First-principles data

orthorhombic (Pca2_1) Hf₀.₅Zr₀.₅O₂(001) ferroelectric capacitor with W(110) electrodes at zero bias, 8 cation planes thick, ordered alloy, bcc W strained to fit the film, abrupt single-domain model, polarization counted from cubic fluorite, with Nb in place of all the outermost cations and 1/2 O added for each outermost cation at its top interface, polarized toward the top interface, planes counted from the interface that the polarization points away from | r2SCAN+rVV10 (remark: not checked against measurements) | out-of-plane component of the cation–anion relative polar displacement for cation layer 2: 0.28 Å | out-of-plane component of the cation–anion relative polar displacement for cation layer 3: 0.29 Å | out-of-plane component of the cation–anion relative polar displacement for cation layer 4: 0.29 Å | out-of-plane component of the cation–anion relative polar displacement for cation layer 5: 0.29 Å | out-of-plane component of the cation–anion relative polar displacement for cation layer 6: 0.30 Å | out-of-plane component of the cation–anion relative polar displacement for cation layer 7: 0.30 Å